TlI-type SnS, +1.6% uniaxial strain along [010], other dimensions held by HSE06+BSE => optical transition energy (median) 2.788 eV
rhombohedral InZnAsSe (space group #160), +4.5% biaxial strain in the (0001) plane by PBEsol => optical transition energy (median) 2.849 eV, strain energy per atom 33.59 meV atom⁻¹, mean biaxial stress (tension positive) 4.454 GPa